Simulation summary

Task: estimate the r²SCAN result for a Ga atom (bonded to 5 O; 3.81 Å from the defect) at an O vacancy (charge +2; the missing O was bonded to 3 Ga; nearest metals Ga at 1.8 Å, Ga at 2.3 Å, Ga at 2.4 Å, Ga at 2.5 Å and In at 3.5 Å) in amorphous oxide of In and Ga in the atomic ratio 1:5 (remark: not checked against measurements; a learned potential made the glass; without the cell's charged background, about 0.2 eV higher per unit of positive charge; with the core hole its sign may differ).
Answer: initial-state Ga 1s core-level binding energy shift relative to the Ga average in the defect-free film 0.22 eV and initial-state Ga 1s core-level shift (CLS) from the same atom's binding energy in the pristine structure 0.20 eV

Task: estimate the r²SCAN+rVV10 result for a top Al atom (originally bonded to 3 F and 3 O) carrying 1 H (the surface has 1 F fewer) on fluorine-passivated α-Al2O3(0001) with 10.2 fluorine atoms per nm² (restructured surface, 1.37 nm² supercell) (remark: a state may be metastable; the surface has many rebuilt forms, and lower ones may exist).
Answer: outward displacement of the Al atom 0.18 Å